polar orthorhombic (Pca21) HfO2 with Gd on 12.5% of the cation sites and F on 6.25% of the anion sites, unstressed, one Hf28Gd4O60F4 SQS, uniform polarization inversion, polar → tetragonal → reversed polar
functional: r²SCAN
remark: not checked against measurements
ferroelectric switching energy barrier: 83.9 meV per formula unit
energy of the switched state relative to the initial state, with the dopant sites unchanged: 29.9 meV per formula unit
spontaneous polarization P_s (half the switched charge along c): 46.2 μC/cm²

polar orthorhombic Hf0.5Zr0.5O2 (space group 29) with cation-site Lu at 6.25% and compensating O vacancies on 1.56% of the O sublattice, Hf15Zr15Lu2O63 SQS (one configuration), (111) film strained biaxially by +2%, collective polarization reversal, anions crossing the cation planes, Pbcm-mediated
functional: r²SCAN
remark: not checked against measurements
ferroelectric switching energy barrier: 173.8 meV per formula unit
energy of the switched state relative to the initial state, with the dopant sites unchanged: -3.4 meV per formula unit
spontaneous polarization P_s (half the switched charge along c): 71.2 μC/cm²

polar orthorhombic ZrO2 (space group 29) with cation-site Ga at 6.25% and compensating O vacancies on 1.56% of the O sublattice, (001) film, -1% biaxial strain, Zr30Ga2O63 SQS cell, homogeneous polarization switching with polar and spacer layers interchanged
functional: LDA
remark: not checked against measurements
ferroelectric switching energy barrier: 32.6 meV per formula unit
energy of the switched state relative to the initial state, with the dopant sites unchanged: 28.8 meV per formula unit
spontaneous polarization P_s (half the switched charge along c): 48.3 μC/cm²

polar orthorhombic (Pca21) Hf0.75Zr0.25O2 with Si on 3.12% of the cation sites, stress-free, one quasi-random Hf23Zr8SiO64 cell, lowest unconstrained path found for polarization reversal in 32 formula units
functional: LDA
remark: not checked against measurements
ferroelectric switching energy barrier: 24.4 meV per formula unit

polar orthorhombic Hf0.5Zr0.5O2 (space group 29) with cation-site Ca at 6.25% and compensating O vacancies on 3.12% of the O sublattice, (111) film, 0% biaxial strain, Hf15Zr15Ca2O62 SQS cell, homogeneous polarization switching with polar and spacer layers interchanged
functional: r2SCAN+rVV10
remark: not checked against measurements
ferroelectric switching energy barrier: 55.8 meV per formula unit
energy of the switched state relative to the initial state, with the dopant sites unchanged: 44.3 meV per formula unit
spontaneous polarization P_s (half the switched charge along c): 45.0 μC/cm²
projection of the spontaneous electric polarisation onto the film normal: 26.1 μC/cm²

polar orthorhombic ZrO2 (No. 29) with 3.12% of the anions replaced by N and 1.56% of the O sites vacant to balance charge, (001) orientation, 0% equibiaxial strain, Zr32O61N2 simulation cell, homogeneous switching through the tetragonal (T) phase
functional: LDA
remark: not checked against measurements
ferroelectric switching energy barrier: 31.0 meV per formula unit
energy of the switched state relative to the initial state, with the dopant sites unchanged: 12.2 meV per formula unit
spontaneous polarization P_s (half the switched charge along c): 51.4 μC/cm²

polar orthorhombic (Pca21) ZrO2 with La on 3.12% of the cation sites and H on 1.56% of the anion sites, at zero stress, one Zr31LaO63H SQS realization, spatially uniform switching, roles of polar and spacer layers exchanged
functional: HSE06 on r2SCAN+rVV10 geometries
remark: not checked against measurements
ferroelectric switching energy barrier: 46.9 meV per formula unit

HfO2 (orthorhombic, Pca21, polar) with 3.12% of the anions replaced by Se, unclamped Hf32O62Se2 supercell, homogeneous polarization inversion that interconverts the polar and nonpolar layers
functional: r²SCAN
remark: not checked against measurements
ferroelectric switching energy barrier: 65.7 meV per formula unit
energy of the switched state relative to the initial state, with the dopant sites unchanged: 41.7 meV per formula unit
spontaneous polarization P_s (half the switched charge along c): 54.9 μC/cm²

polar orthorhombic (Pca21) HfO2 with Ce on 12.5% of the cation sites, (111) film at +2% biaxial strain, one quasi-random Hf28Ce4O64 cell, uniform polarization reversal through the tetragonal structure
functional: HSE06 on r2SCAN+rVV10 geometries
remark: not checked against measurements
ferroelectric switching energy barrier: 44.1 meV per formula unit

polar orthorhombic (Pca21) ZrO2 with Mg on 3.12% of the cation sites, compensating vacancies on 1.56% of the O sites and uncompensated vacancies on 1.56% of the O sites, stress-free, one quasi-random Zr31MgO62 cell, uniform polarization reversal with the polar and spacer layers swapping roles
functional: LDA
remark: not checked against measurements
ferroelectric switching energy barrier: 38.1 meV per formula unit
energy of the switched state relative to the initial state, with the dopant sites unchanged: 21.3 meV per formula unit
spontaneous polarization P_s (half the switched charge along c): 55.6 μC/cm²

polar orthorhombic HfO2 (space group 29) with cation-site Y at 6.25% and compensating O vacancies on 1.56% of the O sublattice, (111) thin film, in-plane biaxial strain 0%, one Hf30Y2O63 quasirandom supercell, homogeneous ferroelectric switching with the path passing through the tetragonal polymorph
functional: r2SCAN+rVV10
remark: not checked against measurements
ferroelectric switching energy barrier: 68.9 meV per formula unit
energy of the switched state relative to the initial state, with the dopant sites unchanged: 17.9 meV per formula unit
spontaneous polarization P_s (half the switched charge along c): 49.0 μC/cm²
projection of the spontaneous electric polarisation onto the film normal: 28.5 μC/cm²

Pca2₁ HfO2 with Sc on 6.25% and P on 6.25% of the cation sites, unstressed, one Hf28Sc2P2O64 SQS, uniform polarization inversion, polar → tetragonal → reversed polar
functional: r²SCAN
remark: not checked against measurements; the tetragonal structure is distorted
ferroelectric switching energy barrier: 26.9 meV per formula unit
energy of the switched state relative to the initial state, with the dopant sites unchanged: 25.4 meV per formula unit
spontaneous polarization P_s (half the switched charge along c): 37.9 μC/cm²

polar orthorhombic (Pca21) Hf0.5Zr0.5O2 with Be on 3.12% of the cation sites and compensating vacancies on 1.56% of the O sites, (111) film at +2% biaxial strain, one quasi-random Zr16Hf15BeO63 cell, uniform polarization reversal with oxygen crossing the cation planes, through Pbcm
functional: r2SCAN+rVV10
remark: not checked against measurements
ferroelectric switching energy barrier: 159.0 meV per formula unit
energy of the switched state relative to the initial state, with the dopant sites unchanged: 2.9 meV per formula unit
spontaneous polarization P_s (half the switched charge along c): 75.2 μC/cm²
projection of the spontaneous electric polarisation onto the film normal: 42.7 μC/cm²

wurtzite GaN co-doped with Sr (4.17% of cation sites) and Si (4.17% of cation sites), zero stress, one Ga44Sr2Si2N48 SQS supercell, coherent switching path through the planar layered-hexagonal structure
functional: HSE06 on r2SCAN+rVV10 geometries
remark: not checked against measurements
ferroelectric switching energy barrier: 491.3 meV per formula unit

Na-doped wurtzite ZnO with 4.17% cation substitution and compensating O vacancies on 2.08% of O sites, zero stress, one Zn46Na2O47 SQS supercell, coherent switching path through the planar layered-hexagonal structure
functional: r²SCAN
remark: not checked against measurements
ferroelectric switching energy barrier: 94.1 meV per formula unit
energy of the switched state relative to the initial state, with the dopant sites unchanged: 1.0 meV per formula unit
spontaneous polarization P_s (half the switched charge along c): 80.7 μC/cm²

wurtzite GaN with Sr on 12.5% of the cation sites and Zr on 12.5% of the cation sites, stress-free, one quasi-random Ga36Sr6Zr6N48 cell, lowest unconstrained path found for polarization reversal in 48 formula units
functional: GGA-PBEsol
remark: not checked against measurements
ferroelectric switching energy barrier: 65.6 meV per formula unit